Calculated properties

- S7Se3Sn4Ta [P3m1, no. 156], Sn_Se× (site 2 of 3), 45-atom cell: HSE06+D3(BJ) electronic density of states near the Fermi level (within about 0.4 eV) 0.174 states/eV per atom
- NbSi2Zr2 [P4/mbm, no. 127], H_i×, 30-atom cell: DFT-PBEsol electronic density of states near the Fermi level (within about 0.4 eV) 0.426 states/eV per atom